Calculated properties

We ran HSE06 on r2SCAN geometries on an O atom (bonded to 2 In and 2 Zn; 3.44 Å from the defect) at interstitial H (charge +1; as a hydroxyl; nearest metals In at 2.6 Å, In at 2.7 Å, Zn at 2.8 Å, Zn at 3.0 Å and In at 3.1 Å) in InGaZnO₄ (amorphous, low density, 5.53 g/cm³) (remark: such values missed their lab check; a learned potential made the glass; the sign means little, as η is near 1) and found that its quadrupole coupling C_Q of ¹⁷O is -2.11 MHz.